First-principles data

- monoclinic TaSbO5 [#12]: GGA-PBE (remark: doubtful) hole conductivity effective mass (directional harmonic mean) 2.309 m0
- monoclinic La2LuAlO6 [#12], -2.4% uniaxial strain along [010]: r²SCAN hole conductivity effective mass (directional harmonic mean) 1.293 m0, strain energy per atom 5.609 meV/atom, uniaxial stress (+ tensile, − compressive) -5.703 GPa
- trigonal Hf3ZrS4Se4 [#156], +0.8% biaxial strain in the (0001) plane: PBE+D3(BJ) hole conductivity effective mass (directional harmonic mean) 0.331 m0, strain energy per atom 1.291 meV/atom, mean biaxial stress (tension positive) 1.188 GPa
- KScHf2O6 [I-42m]: GGA-PBEsol hole conductivity effective mass (directional harmonic mean) 1.181 m0
- tetragonal ordered Cd0.5Zn0.5Se [#115], +1% biaxial strain in the (001) plane: GGA-PBEsol hole conductivity effective mass (directional harmonic mean) 0.173 m0, strain energy per atom 0.810 meV/atom, mean biaxial stress (tension positive) 0.566 GPa
- cubic barium titanate [#221], +2.4% biaxial strain in the (001) plane, other dimensions held: SCAN (remark: doubtful) hole conductivity effective mass (directional harmonic mean) 1.245 m0
- W2MoS6, two-dimensional (2D) nanosheet, +4.8% uniaxial strain along a shortest lattice vector: GFN1-xTB (tight binding) hole conductivity effective mass (directional harmonic mean) 0.969 m0, strain energy per atom 19.17 meV/atom, uniaxial stress (tension positive) 4.008 N/m
- TiO2 [P3221], -1.6% uniaxial strain along [1-100]: r²SCAN (remark: doubtful) hole conductivity effective mass (directional harmonic mean) 1.732 m0 [measured: unstrained TiO2 (anatase, I41/amd): hole mass = 0.8 m_e]
- triclinic arsenic trisulfide [#2], -0.75% uniaxial strain along [100]: LDA hole conductivity effective mass (directional harmonic mean) 1.185 m0
- rhombohedral Zn2InAl3O8 [#166], +1.2% shear strain between [1-100] and [0001]: PBE+D3(BJ) (remark: doubtful) hole conductivity effective mass (directional harmonic mean) 1.749 m0
- orthorhombic ordered Sn0.2Si0.8C [#44]: LDA hole conductivity effective mass (directional harmonic mean) 0.592 m0
- Na4PbCTe [R3m]: WC hole conductivity effective mass (directional harmonic mean) 0.723 m0
- monoclinic HgZnGa4S8 [#5], at 1.5 GPa: GGA-PBE hole conductivity effective mass (directional harmonic mean) 0.454 m0
- orthorhombic strontium zirconate [#62], -3% uniaxial strain along [010]: LDA (remark: doubtful) hole conductivity effective mass (directional harmonic mean) 3.506 m0
- Ga4Se3S [P3m1], -4.5% biaxial strain in the (0001) plane: LDA hole conductivity effective mass (directional harmonic mean) 0.374 m0
- rhombohedral GaAlO3 [#155]: GGA-PBEsol (remark: doubtful) hole conductivity effective mass (directional harmonic mean) 1.737 m0